Calculated properties

r²SCAN predicts that RbNdTa2O7 (P4/mmm) has a mean Bader charge on rubidium atoms of 0.90 e, a mean Bader charge on neodymium atoms of 2.26 e, a mean Bader charge on tantalum atoms of 2.98 e and a mean Bader charge on oxygen atoms of -1.30 e.
r²SCAN predicts that La2PdGa (Amm2, orthorhombic) has an atomic volume of 26.8 Å^3/atom.
r²SCAN predicts that Ti3WRu2 (P4/mmm, tetragonal) has an electronic density of states N(EF) with SO coupling of 0.53 per eV per atom and an atomisation energy per atom including spin-orbit effects of 6.15 eV/atom.
r2SCAN+rVV10 gives C22H26CuF6N6O2Si (P-1) a F 2p electron count per atom (filled states) of 5.7 and a barycentre of the filled part of the F 2p band referenced to the valence band edge Ev of -3.99 eV.
r2SCAN+rVV10 gives C8H14B2F8N2 (P21/c) a computed minimum vertical gap between the valence and conduction bands of 3.70 eV.
r²SCAN gives V5Mo2Al (I4/mmm, tetragonal) a magnitude of the Al quadrupole coupling constant of 0.237 MHz and a highest NQR transition frequency for Al of 0.071 MHz.
HSE06 gives Ag7PSe6 argyrodite a computed minimum vertical gap between the valence and conduction bands of 1.36 eV and a computed Eg^SOC of 1.31 eV.
r2SCAN+rVV10 shifted to the HSE06 gap gives InPTe4 (P-42c, tetragonal) a n(E ⊥ c) at 589 nm of 3.90 and a RI at 589 nm (along c) of 3.98.
r²SCAN predicts that LaRu2Ga3 (Cmcm, orthorhombic) has a formation energy of -0.54 eV/atom.
r²SCAN predicts that Y3AgGa3Ge2 (P-62m) has a NN Ag–Ga separation of 2.73 angstrom, a NN Ga–Ge separation of 2.73 angstrom and a NN Y–Ag separation of 2.91 angstrom.
HSE06 gives Eu2GeMoO8 (I-4, tetragonal) a computed energy gap of 3.06 eV.
r²SCAN gives Nd3Ga (Pm-3m) a reflectance (λ = 450 nm) of 57 %, a reflectance (λ = 550 nm) of 68 %, a reflectance (λ = 633 nm) of 64 % and a reflectance (λ = 650 nm) of 64 %.
r²SCAN gives BaB4O6F2 (Cc, monoclinic) a conduction-band effective mass of 0.72 mₑ.
r²SCAN gives La2MnRh4Ge3 (P-4m2, tetragonal) a highest spin moment in any atom-centred sphere of 3.77 μ_B.
r²SCAN gives Lu2Ni12As7 (P-6, hexagonal) a Lu 5d electron count per atom (filled states) of 2.5, a Lu 4f electron count per atom (filled states) of 14, a centroid of the occupied Lu 4f PDOS (EF = 0) of -5.27 eV, a Ni 3d electron count per atom (filled states) of 8.9, a centroid of the occupied Ni 3d PDOS (EF = 0) of -2.17 eV and an As 4s electron count per atom (filled states) of 1.6.
r2SCAN+U predicts that Cs2AcPuO6 (Fm-3m, cubic) has a NN Pu–O separation of 2.02 angstrom, a NN Ac–O separation of 2.51 angstrom and a NN Cs–O separation of 3.21 angstrom.